Calculated properties

crystal	space group	case	functional	result	measured
Ca2Mg3Si	R-3m	-	DFT (PBE)	volume 24.9 Å³/atom	-
ZnCuO2	P4mm	-	rev-vdW-DF2	volume 12.1 Å³/atom	-
TiSiC2	P3m1	+2.4% biaxial strain in the (0001) plane	DFT (PBE)	energy relative to the unstrained cell 15.21 meV/atom; mean in-plane stress, positive in tension 8.312 GPa	-
β-gallium(III) selenide	-	-1% biaxial strain in the (100) plane	DFT (PBE)	calculated band gap 1.01 eV	unstrained Ga2Se3 (β, Cc): band gap 2.04 eV (77 K, indirect, electroabsorption)
MnVP2	Pmn2_1	-3% uniaxial strain along [100], other dimensions held	DFT (PBEsol)	calculated band gap 0.00 eV	-
BP (boron phosphide)	P6_3/mmc	-0.5% uniaxial strain along [1-100]	rev-vdW-DF2	mean transverse strain 0.049 %	-
TiO2	P3221	-	mBJ	calculated band gap 4.26 eV	TiO2 (phase not stated): band gap 3.0 eV (298 K)
ordered Al0.5Ga0.5BN2	Amm2	-1% uniaxial strain along [001]	DFT (PBEsol)	hole mass (harmonic mean over directions) 0.621 m_e; energy relative to the unstrained cell 1.072 meV/atom; uniaxial stress, positive in tension -4.029 GPa	-